Calculated properties

| Formula | Symmetry | Case | Functional | Remark | Result |
|---|---|---|---|---|---|
| Rb<sub>2</sub>KScH<sub>6</sub> | Fm-3m | - | AM05 | - | calculated E<sub>g</sub> 2.83 eV |
| GeSSe | P3m1 | isolated sheet, 3-layer-thick film | PBE+D3(BJ) | - | cleaving energy 0.39 J/m² |
| HfRh<sub>3</sub> | Pm-3m | - | DFT-r2SCAN | - | DOS near E<sub>F</sub> (about ±0.4 eV) 0.798 states/eV per atom |
| MgAl<sub>2</sub> | - | slab cut parallel to the (11-20) plane, approx. thickness: 7 Å, orientation: {110} (parent cubic basis) | PW91 | doubtful | DOS near E<sub>F</sub> (about ±0.2 eV) 0.517 states/eV per atom |